Computed values

We ran r2SCAN on Mo3Si4C7 [R3m, rhombohedral] (at 2.5 GPa) and found that its unit-cell parameter a is 3.092 Å, its c is 57.04 Å, its ρ is 5.108 g/cm³, its avg. NN distance rNN is 1.909 Å, its shortest C nearest-neighbour distance is 1.859 Å and its maximum first-shell C–neighbour separation r_max is 2.102 Å.
When C4H16B5NO11 [P1, triclinic] (-1.5% biaxial strain in the (001) plane) is calculated with r²SCAN+D3(BJ) (remark: doubtful), the hole effective mass mh* harmonically averaged over directions is 7.309 m0.
We ran r²SCAN+D3(BJ) on Hf2VS6 [R-3, rhombohedral] (at 3 GPa) (remark: doubtful: the run may have ended in a false, metastable or unconverged electronic or spin state) and found that its V/N is 19.3 Å³ per atom.
We ran SevenNet-l3i5 (machine-learned potential) on copper(II) hexafluorotitanate [I4/m, tetragonal] and found that its heat of formation is -2.72 eV/atom.
When Ga5P2BiSb2 [R3m] is calculated with SevenNet-0 (machine-learned potential) (remark: without LO-TO splitting), the top zone-centre optical mode is 339 cm-1.
When Rb2Ag2ZrSe4 [C222] is calculated with HSE06, the unit-cell parameter a is 6.306 Å, the unit-cell parameter b is 14.12 Å, the c is 6.284 Å, the ρ is 4.711 g/cm³, the avg. NN distance rNN is 2.819 Å and the shortest Se nearest-neighbour distance is 2.540 Å.
We ran HSE06 on LiIrGe2O6 [R3] (remark: without LO-TO splitting) and found that its top zone-centre optical mode is 738 cm-1.
We ran vdW-DF2 on ZrTiGe [P-62m, hexagonal] (at 10 GPa) and found that its density of states N(E) averaged over approximately EF ± 0.2 eV is 0.688 states/eV per atom.
When GaBN2 [P3m1, trigonal] (-1% biaxial strain in the (0001) plane) is calculated with SCAN, the hole effective mass mh* harmonically averaged over directions is 0.675 m0, the strain energy Es is 2.980 meV per atom and the half-trace of the in-plane stress tensor (compression negative) is -5.470 GPa.
When ordered HgSe0.125Te0.875 [Pmm2, orthorhombic] (+2.4% biaxial strain in the (001) plane) is calculated with r2SCAN, the unit-cell parameter a is 4.734 Å, the unit-cell parameter b is 9.475 Å, the c is 12.57 Å, the ρ is 7.591 g/cm³, the avg. NN distance rNN is 2.820 Å and the shortest Te nearest-neighbour distance is 2.839 Å.
When Cs5AuAsP [R-3m] (R-3m order with 100% unlike pairs) is calculated with HSE06, the V/N is 39.7 Å³ per atom.
When ordered Hf0.5Ti0.5ZrO [Cm, monoclinic] is calculated with PBEsol, the heat of formation is -1.81 eV/atom.
When ScNbMnFe [F-43m] is calculated with PET-OMat-S (machine-learned potential), the V/N is 14.7 Å³ per atom.
When PbSbF5 [Cc, monoclinic] is calculated with HSEsol, the theoretical E_gap is 5.48 eV.
We ran HSE06 on Y3Au2Ag3 [P-62m] and found that its density of states N(E) averaged over approximately EF ± 0.2 eV is 0.388 states/eV per atom.
We ran SG4 on Cr3FeCo4 [P21/m] and found that its theoretical E_gap is 0.00 eV.
We ran r2SCAN on an isolated sheet of GeBi2Se4 (remark: doubtful) and found that its EA is 4.72 eV.
We ran PBEsol on Sc2CrNi9 [P4/mmm, tetragonal] (+0.5% uniaxial strain along [001]) and found that its net magnetic moment μ is 0.07 μ_B/atom.
We ran PET-MAD-S 1.6 (machine-learned potential) on Ta3Si5Ge [C2] and found that its heat of formation is -0.41 eV/atom.
We ran r2SCAN on B2AsSb [R3m, rhombohedral] and found that its theoretical E_gap is 0.81 eV.
We ran PBEsol on niobium indium carbide MAX phase and found that its heat of formation is -0.52 eV/atom.
When cadmium metaniobate [C2/m, monoclinic] (-3.6% biaxial strain in the (001) plane) is calculated with PET-OMAD-S (machine-learned potential), the strain energy Es is 23.48 meV per atom and the half-trace of the in-plane stress tensor (compression negative) is -7.720 GPa.
When K2UBr6 [Fm-3m] is calculated with HSE06, the maximum site-projected spin moment is 1.955 μB.
When C3H3IN2O3 [P2_1/m, monoclinic] is calculated with r²SCAN+D3(BJ), the shortest H nearest-neighbour distance is 1.083 Å and the maximum first-shell H–neighbour separation r_max is 1.090 Å.
When UTi2 [Fd-3m] is calculated with optPBE-vdW, the theoretical E_gap is 0.00 eV.
We ran PET-OMat-S (machine-learned potential) on Ta4Nb3 [I4/mmm, tetragonal] and found that its elastic constant C44 is 12.27 GPa, its Poisson's ratio νH in the Hill approximation is 0.446, its speed of sound (longitudinal, polycrystalline) is 3.969 km/s, its aggregate shear-wave velocity VS is 1.236 km/s and its Debye temperature from elastic wave velocities is 159.1 K.
We ran WC on VPd3 [Pm-3m] and found that its net magnetic moment μ is 0.32 μ_B/atom.
We ran r2SCAN on Ru2NiAl3 [P4/mmm] and found that its density of states N(E) averaged over approximately EF ± 0.2 eV is 0.531 states/eV per atom.
When Y3Ni4Ge4 [Immm, orthorhombic] is calculated with HSE06, the density of states N(E) averaged over approximately EF ± 0.4 eV is 0.356 states/eV per atom.
We ran r2SCAN on ordered Mg0.6Hg0.4S0.6Te0.4 [I-4m2, tetragonal] (remark: doubtful) and found that its hole effective mass mh* harmonically averaged over directions is 0.366 m0.
We ran HSE06+D3 on C6Cl4O2 [P21/c] (+0.75% biaxial strain in the (001) plane) (remark: doubtful) and found that its hole effective mass mh* harmonically averaged over directions is 2.603 m0.
We ran PET-OMat-S (machine-learned potential) on Sc2AgLi [Cmcm, orthorhombic] and found that its Voigt–Reuss–Hill shear modulus is 19.70 GPa, its polycrystalline Young's modulus (Hill) is 52.87 GPa, its Poisson's ratio νH in the Hill approximation is 0.342, its speed of sound (longitudinal, polycrystalline) is 4.427 km/s, its aggregate shear-wave velocity VS is 2.169 km/s and its Debye temperature from elastic wave velocities is 265.9 K.